Simulation summary

ClO$_{4}$Y$_{3}$ in Cmcm, no. 63, nitrogen-for-oxygen substitution (NO) (site 1 of 3), 1 out of 16 by r2SCAN+D3(BJ) => total magnetization of the cell 1 Bohr magnetons, maximum atom-resolved spin moment 0.729 Bohr magnetons
Ir$_{3}$MgY$_{3}$Zn$_{2}$ (0 1 0) surface in Amm2, no. 38, 18.3 Å thin film by HSE12s => work function φ 2.89 eV